First-principles data

With PBE0-D3(BJ)//ωB97X-D3(BJ), we obtain for the Sn⁺ + CF₃ + 2e⁻ product channel in the electron ionization of gas-phase Sn(CF₃) (remark: not checked against measurements) a thermochemical threshold at 0 K of 9.34 eV.
With r²SCAN-D4//ωB97X-D3(BJ), we obtain for the gas-phase dissociative ionization e⁻ + B(iPr)Cl2 → BCl2 + iPr⁺ + 2 e⁻ (remark: not checked against measurements) a thermochemical threshold at 0 K of 11.22 eV.
With PBE0-D3(BJ)//ωB97X-D3(BJ), we obtain for the polar dissociation of an isolated Co(CO)₂(NO)(N₂) molecule to Co(CO)₂(N₂)⁺ and NO⁻ by electron impact (remark: not checked against measurements) a thermochemical threshold at 0 K of 8.49 eV.
With CCSD(T)//ωB97X-D3(BJ), we obtain for the F-loss channel forming SiFClI⁻ in DEA to gaseous SiF₂ClI (remark: not checked against measurements) a thermochemical threshold at 0 K of 3.68 eV.